First-principles data

r2SCAN+rVV10 predicts that the reaction Si-F + NH3 → Si-NH2 + HF of one molecule with one Si-F bond in fluorosilicate glass (SiOF) with 7% F (modelled as Si36F8O68) (at one 1.58 Å bond picked for a low product, with the attacked Si bonded to 1 F and 3 O, and the leaving F to 1 Si) (remark: the glass is a bond-switching model) has a change in zero-point energy on forming the prereaction complex from the gas-phase molecule and the empty glass of 0.15 eV, a ZPE correction to the TS energy (relative to the gas-phase molecule and the empty glass) of 0.06 eV and a zero-point energy correction to the energy of reaction (from the gas-phase molecule and the empty glass, with the by-product released as free gas) of -0.04 eV. scalar-relativistic PBE0 gives an isolated neutral Sr–Cd atom pair (lowest potential curve found, separated-atom asymptote set to zero) (remark: not checked against measurements) an interaction energy at a separation of 0.7 Å of 918.0 eV, an interaction energy at a separation of 0.8 Å of 555.6 eV, an interaction energy at a separation of 0.9 Å of 338.6 eV, an interaction energy at a separation of 1 Å of 212.8 eV, an interaction energy at a separation of 1.1 Å of 138.3 eV and an interaction energy at a separation of 1.2 Å of 92.37 eV. LAK on r2SCAN geometries gives Ga2O3 in the amorphous state (without defects) (remark: such values missed their lab check; a learned potential made the glass) a mean size of the quadrupole coupling C_Q of ⁷¹Ga (highest of 4 quenched samples) of 17.4 MHz and a scatter (1σ) of the mean size of the quadrupole coupling C_Q of ⁷¹Ga (over 4 quenched samples) of 0.6 MHz. rev-vdW-DF2 gives a vacancy of W beside O on Se's site in free-standing monolayer 2H-WSe2 (remark: not checked against measurements) a pairing energy (neutral pair from neutral constituents, positive = bound) of 0.34 eV. RPBE on rescaled rev-vdW-DF2 geometries gives substitutional In on the Rh site 3.3 Å below the Si-terminated (011) surface of MnP-type RhSi (c > a > b cell setting) (remark: the same calculation in rev-vdW-DF2 missed its lab check on pure metals; a whole plane shifted sideways, so it may depend on the slab's size) a formation energy of substitutional In at the Rh site relative to InH3(g) − 3/2 H2(g) and Rh(s) of 1.03 eV. GGA-PBEsol predicts that the 8-formula-unit CaTiO3 perovskite supercell with 3 Hf substituted for Ti (one special quasirandom structure, stress-free, space group P1, pseudo-cubic axes ordered a ≤ b ≤ c) (remark: the same calculation in PBEsol on the r2SCAN+rVV10 structure missed its lab check) has an ε∞,aa of 5.30, a bb component of the electronic dielectric tensor of 5.32 and an optical permittivity ε∞ along c of 5.33. rev-vdW-DF2 gives the band of the S-H stretch of SH bonded to Ge (4 modes per cell) on Ge(100)-(2×1) with coadsorbed SH and H (one pair per dimer, all SH along one edge of the dimer row) (1.3 nm² supercell) an avg. bond length (stretching bonds) of 1.362 Å. r²SCAN predicts that an O atom (neighbours Ga at 1.86 Å (which has 3 O), Zn at 1.95 Å (4 O), Zn at 1.95 Å (4 O); 3.2 Å from the defect) at an O vacancy (charge +1; the missing O was bonded to 1 In, 1 Ga and 2 Zn; nearest metals Ga at 1.8 Å, Zn at 2.0 Å, In at 2.5 Å, Zn at 2.6 Å and Ga at 3.2 Å) in a-In–Ga–Zn–O with cation ratio In:Ga:Zn = 1:1:4 (remark: a learned potential made the glass; this form is never the stable one in HSE06) has a site-projected s spin magnetisation (PAW sphere) of 0.005 electrons and a p-projected spin density integrated over the atomic PAW sphere of 0.060 electrons.